Simulation summary

formula, space group, case, method, remark, result
a shorted capacitor of wurtzite AlN (0001) between SrO-ended SrMoO3(001) electrodes, -, "8 cation planes thick, cubic perovskite SrMoO3 strained to fit the film, single domain", r2SCAN+rVV10, not checked against measurements; an electrode reconstructed; an interface reacted; sensitive to spin, out-of-plane electric field in the film (negative when opposite to the polarization) -20.7 MV/cm
cyclo[CCHCHCHCH]_ads → cyclo[CCCHCHCH]_ads + H_ads at the Al/Ir-terminated IrAl(110) surface, -, -, rev-vdW-DF2, -, "C-H separation at the saddle point for the dissociating bond 1.43 Å; ν_imag of the transition state (magnitude, slab frozen) 602 cm⁻¹; q_ads(TS), net Bader charge -1.16 e; zero-point vibrational energy correction to the forward reaction barrier -0.13 eV"
"CO₂ on wurtzite-type ZnO(101̄0) bearing 3.0 singly coordinated OH, 3.0 bridging OH and 3.0 molecular H₂O per nm²", -, molecularly adsorbed at 0.75 per nm², HSE06-D3//r2SCAN+rVV10, "not checked against measurements; at best metastable, as a reacted form is lower in r2SCAN+rVV10", "energy of adsorption, negative when adsorption is favorable -0.31 eV"
isolated neutral Na–Ca diatomic system, -, "lowest-energy state found, classical scattering from the repulsive branch, as a function of c.m. collision energy", scalar-relativistic PBE0, not checked against measurements, transport cross section at 100 eV 2.95 Å²; transport cross section at 300 eV 1.50 Å²; transport cross section at 1000 eV 0.688 Å²; transport cross section at 3000 eV 0.285 Å²
the reaction CH2NH2* → CH2NH* + H* on Si-terminated MnP-type RhSi(011) (axes b < a < c), -, -, rev-vdW-DF2, this method missed its lab check, barrier height from the adsorbed reactant to the transition state 0.94 eV
gaseous Ta(O)Me⁻, -, "doublet, anion of: methyloxotantalum", ωB97X-D3(BJ), -, zero-point energy correction 0.970 eV; smallest harmonic wavenumber 105 cm⁻¹; highest harmonic frequency ω_max 3110 cm⁻¹
amorphous phase of In-Ga-Zn-O with 2:1:3 cation stoichiometry, -, "O atom (bonded to 1 In and 3 Zn; 2.88 Å from the defect) at an O vacancy (charge +2; the missing O was bonded to 2 In and 1 Zn; nearest metals Zn at 2.1 Å, In at 2.2 Å, In at 2.3 Å, In at 3.3 Å and Zn at 3.5 Å)", HSE06 on r2SCAN geometries, "such values missed their lab check; a learned potential made the glass; the sign means little, as η is near 1", electric quadrupole coupling constant C_Q of the O-17 nucleus -2.42 MHz
SiH₂OH adsorbate on Ru(101̄1), -, -, RPBE//rev-vdW-DF2, "the same calculation in rev-vdW-DF2 missed its lab check; some starts fell apart, so it may be short-lived", "ΔEf (vs. H₂O(g), SiH₄(g), H₂(g)) -2.61 eV"
alpha-tellurium dioxide, P4₁2₁2, Mo_Te center, r2SCAN with HSE06 band edges, -, "E_ZPL (electron capture, initial charge +1) 2.15 eV; relaxation energy E_rel (electron capture, initial charge +1) 0.97 eV; spectral width of the emission at T = 300 K (e⁻ capture, initial q = +1) 0.58 eV"
amorphous Si3N4 with 4.3 NH2 and 4.3 NH per nm², -, "reaction N-H* + Ru(cymene)(chd) → N-Ru(cymene)(chd·H)* (Ru(cymene)(chd) = (1,3-cyclohexadiene)(p-cymene)ruthenium) at a full inhibitor layer of acetylacetone (enol) (bound by Hacac + NH2* → C5H7O2* + NH3; 3.4 per nm²), 1.16 nm² cell, gas at 10 Pa", transition-state theory on rev-vdW-DF2//r2SCAN+rVV10, "not checked against measurements; from a constrained structure, not a true saddle; its edge-sharing tetrahedra may be unusually reactive; one patch of a glass that a learned potential made; the slab has a lower form; with estimated vibrations", decadic logarithm of the rate coefficient in s⁻¹ for reaction out of the adsorbed state at 250 °C -44.0
"methylated amorphous SiO2 (a model of SiOCH), with 2.8 Si-CH3 and 1.4 OH per nm²", -, "tris(acetylacetonato)ruthenium adsorbed on a full inhibitor layer of (dimethylamino)trimethylsilane (bound by SiMe3(NMe2) + H* → SiC3H9* + C2H7N; 0.7 per nm²), 1.45 nm² cell", transition-state theory on rev-vdW-DF2//r2SCAN+rVV10, not checked against measurements; crowded by its periodic images; one patch of a glass that a learned potential made; the slab may have a lower form; with estimated vibrations, "activation energy of non-dissociative desorption at 250 °C (Arrhenius) 0.92 eV; lg(k_des/s⁻¹), molecular desorption, T = 150 °C 8.3; lg(k_des/s⁻¹), molecular desorption, T = 250 °C 10.4; lg(k_des/s⁻¹), molecular desorption, T = 350 °C 11.8"
the reaction SiH3SiHSiH3* → SiH3SiH* + SiH3* on Si-terminated ZrSi2(021) (axes c < a < b), -, -, RPBE//rev-vdW-DF2, an earlier saddle may be higher, barrier height from the adsorbed reactant to the transition state 0.50 eV